Calculated properties

At the r2SCAN level, CaScNi2Al4 [Amm2] shows a free-carrier plasma frequency of 4.02 eV, a Fermi-surface rms average of v_F of 4.56 ×10⁵ m/s, a figure of merit ρ_0λ of 14.8 ×10⁻¹⁶ Ω m², a lowest plasma frequency ω_p of 3.39 eV, a maximum plasma frequency of 4.77 eV and an electrical resistivity times electron mean free path (ρ·λ) for transport along the best axis of 11.3 ×10⁻¹⁶ Ω m².
According to r2SCAN, Nb3Fe8Pt [P3m1] has a free-carrier plasma frequency of 2.17 eV, a Fermi-surface rms average of v_F of 1.52 ×10⁵ m/s, a figure of merit ρ_0λ of 17.6 ×10⁻¹⁶ Ω m², a lowest plasma frequency ω_p of 2.00 eV, a maximum plasma frequency of 2.25 eV and an electrical resistivity times electron mean free path (ρ·λ) for transport along the best axis of 16.4 ×10⁻¹⁶ Ω m².
According to r2SCAN, Ca5Zn2 [C2/c] has a free-carrier plasma frequency of 2.67 eV, a Fermi-surface rms average of v_F of 3.13 ×10⁵ m/s, a figure of merit ρ_0λ of 23.5 ×10⁻¹⁶ Ω m², a lowest plasma frequency ω_p of 2.30 eV, a maximum plasma frequency of 3.02 eV and an electrical resistivity times electron mean free path (ρ·λ) for transport along the best axis of 19.5 ×10⁻¹⁶ Ω m².
According to r²SCAN+rVV10, SrBi2Sb [P4/mmm] has a free-carrier plasma frequency of 6.75 eV, a Fermi-surface rms average of v_F of 10.9 ×10⁵ m/s, a figure of merit ρ_0λ of 12.3 ×10⁻¹⁶ Ω m², a lowest plasma frequency ω_p of 6.59 eV, a maximum plasma frequency of 7.07 eV and an electrical resistivity times electron mean free path (ρ·λ) for transport along the best axis of 11.2 ×10⁻¹⁶ Ω m².
At the r2SCAN level, Ni2RhPt [P4/mmm] shows a free-carrier plasma frequency of 6.73 eV, a Fermi-surface rms average of v_F of 4.50 ×10⁵ m/s, a figure of merit ρ_0λ of 5.86 ×10⁻¹⁶ Ω m², a lowest plasma frequency ω_p of 5.92 eV, a maximum plasma frequency of 7.10 eV and an electrical resistivity times electron mean free path (ρ·λ) for transport along the best axis of 5.15 ×10⁻¹⁶ Ω m².
According to r2SCAN, BaPdIn3 [Cmcm] has a free-carrier plasma frequency of 3.79 eV, a Fermi-surface rms average of v_F of 6.39 ×10⁵ m/s, a figure of merit ρ_0λ of 23.7 ×10⁻¹⁶ Ω m², a lowest plasma frequency ω_p of 3.35 eV, a maximum plasma frequency of 4.13 eV and an electrical resistivity times electron mean free path (ρ·λ) for transport along the best axis of 20.2 ×10⁻¹⁶ Ω m².
According to r2SCAN, MgCu4Ge [F-43m] has a free-carrier plasma frequency of 3.80 eV, a Fermi-surface rms average of v_F of 7.61 ×10⁵ m/s and a figure of merit ρ_0λ of 26.8 ×10⁻¹⁶ Ω m².
According to r2SCAN, Mg2InGa [P4/mmm] has a free-carrier plasma frequency of 9.36 eV, a Fermi-surface rms average of v_F of 14.0 ×10⁵ m/s, a figure of merit ρ_0λ of 8.19 ×10⁻¹⁶ Ω m², a lowest plasma frequency ω_p of 8.92 eV, a maximum plasma frequency of 9.57 eV and an electrical resistivity times electron mean free path (ρ·λ) for transport along the best axis of 7.93 ×10⁻¹⁶ Ω m².
According to r2SCAN, TiTaCrMn [F-43m] has a free-carrier plasma frequency of 5.45 eV, a Fermi-surface rms average of v_F of 4.21 ×10⁵ m/s, a figure of merit ρ_0λ of 7.55 ×10⁻¹⁶ Ω m² and a current spin polarization of -46 %.
According to r2SCAN, ThCr2Si2-type BaPd2As2 has a free-carrier plasma frequency of 4.74 eV, a Fermi-surface rms average of v_F of 6.57 ×10⁵ m/s, a figure of merit ρ_0λ of 14.7 ×10⁻¹⁶ Ω m², a lowest plasma frequency ω_p of 4.29 eV, a maximum plasma frequency of 5.54 eV and an electrical resistivity times electron mean free path (ρ·λ) for transport along the best axis of 11.5 ×10⁻¹⁶ Ω m².
According to r2SCAN, La6Ga2C [P21/c] has a free-carrier plasma frequency of 1.58 eV, a Fermi-surface rms average of v_F of 1.89 ×10⁵ m/s, a figure of merit ρ_0λ of 40.4 ×10⁻¹⁶ Ω m², a lowest plasma frequency ω_p of 1.37 eV, a maximum plasma frequency of 1.84 eV and an electrical resistivity times electron mean free path (ρ·λ) for transport along the best axis of 31.6 ×10⁻¹⁶ Ω m².
According to r2SCAN, Y5Cu4Au [P4/mmm] has a free-carrier plasma frequency of 4.91 eV, a Fermi-surface rms average of v_F of 6.10 ×10⁵ m/s, a figure of merit ρ_0λ of 12.7 ×10⁻¹⁶ Ω m², a lowest plasma frequency ω_p of 4.41 eV, a maximum plasma frequency of 5.14 eV and an electrical resistivity times electron mean free path (ρ·λ) for transport along the best axis of 11.3 ×10⁻¹⁶ Ω m².
At the r2SCAN level, Hf2ZrCo [Cmcm] shows a free-carrier plasma frequency of 2.49 eV, a Fermi-surface rms average of v_F of 2.01 ×10⁵ m/s, a figure of merit ρ_0λ of 17.6 ×10⁻¹⁶ Ω m², a lowest plasma frequency ω_p of 1.66 eV, a maximum plasma frequency of 3.33 eV and an electrical resistivity times electron mean free path (ρ·λ) for transport along the best axis of 10.9 ×10⁻¹⁶ Ω m².
At the r2SCAN level, Y4Mo2Al3C3 [C2/c] shows a free-carrier plasma frequency of 2.71 eV, a Fermi-surface rms average of v_F of 3.33 ×10⁵ m/s, a figure of merit ρ_0λ of 23.7 ×10⁻¹⁶ Ω m², a lowest plasma frequency ω_p of 1.61 eV, a maximum plasma frequency of 3.24 eV and an electrical resistivity times electron mean free path (ρ·λ) for transport along the best axis of 17.3 ×10⁻¹⁶ Ω m².
At the r2SCAN level, Ni3Sb [Pm-3m] shows a free-carrier plasma frequency of 4.25 eV, a Fermi-surface rms average of v_F of 3.23 ×10⁵ m/s, a figure of merit ρ_0λ of 9.84 ×10⁻¹⁶ Ω m² and a current spin polarization of 43 %.
At the r2SCAN level, Y2HfZn6 [P6/mmm] shows a free-carrier plasma frequency of 4.48 eV, a Fermi-surface rms average of v_F of 5.41 ×10⁵ m/s, a figure of merit ρ_0λ of 14.0 ×10⁻¹⁶ Ω m², a lowest plasma frequency ω_p of 3.62 eV, a maximum plasma frequency of 5.83 eV and an electrical resistivity times electron mean free path (ρ·λ) for transport along the best axis of 8.05 ×10⁻¹⁶ Ω m².
At the r2SCAN level, RhIn5 [Pmma] shows a free-carrier plasma frequency of 5.01 eV, a Fermi-surface rms average of v_F of 8.03 ×10⁵ m/s, a figure of merit ρ_0λ of 16.6 ×10⁻¹⁶ Ω m², a lowest plasma frequency ω_p of 3.84 eV, a maximum plasma frequency of 5.69 eV and an electrical resistivity times electron mean free path (ρ·λ) for transport along the best axis of 13.0 ×10⁻¹⁶ Ω m².
At the r2SCAN level, Sr3Pd2Cu3 [Cmcm] shows a free-carrier plasma frequency of 3.19 eV, a Fermi-surface rms average of v_F of 5.33 ×10⁵ m/s, a figure of merit ρ_0λ of 27.6 ×10⁻¹⁶ Ω m², a lowest plasma frequency ω_p of 2.84 eV, a maximum plasma frequency of 3.62 eV and an electrical resistivity times electron mean free path (ρ·λ) for transport along the best axis of 24.2 ×10⁻¹⁶ Ω m².
At the r2SCAN level, Mg8Pd2Pt [C2/m] shows a free-carrier plasma frequency of 5.92 eV, a Fermi-surface rms average of v_F of 8.77 ×10⁵ m/s, a figure of merit ρ_0λ of 12.9 ×10⁻¹⁶ Ω m², a lowest plasma frequency ω_p of 5.18 eV, a maximum plasma frequency of 6.31 eV and an electrical resistivity times electron mean free path (ρ·λ) for transport along the best axis of 11.4 ×10⁻¹⁶ Ω m².
At the r2SCAN level, LaMg4Co [Pmma] shows a free-carrier plasma frequency of 3.25 eV, a Fermi-surface rms average of v_F of 4.48 ×10⁵ m/s, a figure of merit ρ_0λ of 22.4 ×10⁻¹⁶ Ω m², a lowest plasma frequency ω_p of 2.82 eV, a maximum plasma frequency of 3.87 eV and an electrical resistivity times electron mean free path (ρ·λ) for transport along the best axis of 16.5 ×10⁻¹⁶ Ω m².
According to r2SCAN, Pd2Ga [Pnma] has a free-carrier plasma frequency of 4.73 eV, a Fermi-surface rms average of v_F of 5.56 ×10⁵ m/s, a figure of merit ρ_0λ of 13.3 ×10⁻¹⁶ Ω m², a lowest plasma frequency ω_p of 3.48 eV, a maximum plasma frequency of 5.47 eV and an electrical resistivity times electron mean free path (ρ·λ) for transport along the best axis of 11.1 ×10⁻¹⁶ Ω m².
At the r2SCAN level, LaHfCuAs3 [P21/m] shows a free-carrier plasma frequency of 2.42 eV, a Fermi-surface rms average of v_F of 3.69 ×10⁵ m/s, a figure of merit ρ_0λ of 33.2 ×10⁻¹⁶ Ω m², a lowest plasma frequency ω_p of 1.76 eV, a maximum plasma frequency of 3.03 eV and an electrical resistivity times electron mean free path (ρ·λ) for transport along the best axis of 20.7 ×10⁻¹⁶ Ω m².
According to r2SCAN, La2ScAu3Al4 [P-4m2] has a free-carrier plasma frequency of 3.52 eV, a Fermi-surface rms average of v_F of 3.85 ×10⁵ m/s, a figure of merit ρ_0λ of 17.1 ×10⁻¹⁶ Ω m², a lowest plasma frequency ω_p of 2.24 eV, a maximum plasma frequency of 4.01 eV and an electrical resistivity times electron mean free path (ρ·λ) for transport along the best axis of 13.8 ×10⁻¹⁶ Ω m².
At the r²SCAN+rVV10 level, BaCuSn2Se4 [Cmcm] shows a free-carrier plasma frequency of 2.27 eV, a Fermi-surface rms average of v_F of 4.19 ×10⁵ m/s, a figure of merit ρ_0λ of 41.6 ×10⁻¹⁶ Ω m², a lowest plasma frequency ω_p of 1.95 eV, a maximum plasma frequency of 2.81 eV and an electrical resistivity times electron mean free path (ρ·λ) for transport along the best axis of 26.9 ×10⁻¹⁶ Ω m².
According to r2SCAN, TiZn5 [Immm] has a free-carrier plasma frequency of 3.72 eV, a Fermi-surface rms average of v_F of 4.14 ×10⁵ m/s, a figure of merit ρ_0λ of 17.2 ×10⁻¹⁶ Ω m², a lowest plasma frequency ω_p of 3.35 eV, a maximum plasma frequency of 3.98 eV and an electrical resistivity times electron mean free path (ρ·λ) for transport along the best axis of 15.0 ×10⁻¹⁶ Ω m².
At the r2SCAN level, Ca2Pt5Ge3 [Ibam] shows a free-carrier plasma frequency of 2.82 eV, a Fermi-surface rms average of v_F of 3.29 ×10⁵ m/s, a figure of merit ρ_0λ of 22.5 ×10⁻¹⁶ Ω m², a lowest plasma frequency ω_p of 2.62 eV, a maximum plasma frequency of 3.03 eV and an electrical resistivity times electron mean free path (ρ·λ) for transport along the best axis of 21.6 ×10⁻¹⁶ Ω m².
At the r2SCAN level, LaIrIn4 [Pmma] shows a free-carrier plasma frequency of 1.68 eV, a Fermi-surface rms average of v_F of 3.18 ×10⁵ m/s, a figure of merit ρ_0λ of 64.7 ×10⁻¹⁶ Ω m², a lowest plasma frequency ω_p of 1.58 eV, a maximum plasma frequency of 1.78 eV and an electrical resistivity times electron mean free path (ρ·λ) for transport along the best axis of 60.1 ×10⁻¹⁶ Ω m².
At the r²SCAN+rVV10 level, HgPu(SO4)2 [C2/m] shows a free-carrier plasma frequency of 0.53 eV, a Fermi-surface rms average of v_F of 1.24 ×10⁵ m/s, a figure of merit ρ_0λ of 237 ×10⁻¹⁶ Ω m², a lowest plasma frequency ω_p of 0.19 eV, a maximum plasma frequency of 0.85 eV and an electrical resistivity times electron mean free path (ρ·λ) for transport along the best axis of 96.0 ×10⁻¹⁶ Ω m².
According to r2SCAN, Mn2IrGa [P4/mmm] has a free-carrier plasma frequency of 4.07 eV, a Fermi-surface rms average of v_F of 4.25 ×10⁵ m/s, a figure of merit ρ_0λ of 13.9 ×10⁻¹⁶ Ω m², a lowest plasma frequency ω_p of 3.26 eV, a maximum plasma frequency of 4.42 eV and an electrical resistivity times electron mean free path (ρ·λ) for transport along the best axis of 12.5 ×10⁻¹⁶ Ω m².
According to r2SCAN, VWSi4 [C2/m] has a free-carrier plasma frequency of 3.83 eV, a Fermi-surface rms average of v_F of 4.83 ×10⁵ m/s, a figure of merit ρ_0λ of 16.8 ×10⁻¹⁶ Ω m², a lowest plasma frequency ω_p of 2.91 eV, a maximum plasma frequency of 4.32 eV and an electrical resistivity times electron mean free path (ρ·λ) for transport along the best axis of 13.8 ×10⁻¹⁶ Ω m².
At the r2SCAN level, ScCuAg [P4/nmm] shows a free-carrier plasma frequency of 4.03 eV, a Fermi-surface rms average of v_F of 5.57 ×10⁵ m/s, a figure of merit ρ_0λ of 17.5 ×10⁻¹⁶ Ω m², a lowest plasma frequency ω_p of 3.27 eV, a maximum plasma frequency of 4.37 eV and an electrical resistivity times electron mean free path (ρ·λ) for transport along the best axis of 14.7 ×10⁻¹⁶ Ω m².
At the r2SCAN level, Ru2PtGa4 [I4/mmm] shows a free-carrier plasma frequency of 4.22 eV, a Fermi-surface rms average of v_F of 4.80 ×10⁵ m/s, a figure of merit ρ_0λ of 15.5 ×10⁻¹⁶ Ω m², a lowest plasma frequency ω_p of 4.18 eV, a maximum plasma frequency of 4.24 eV and an electrical resistivity times electron mean free path (ρ·λ) for transport along the best axis of 14.7 ×10⁻¹⁶ Ω m².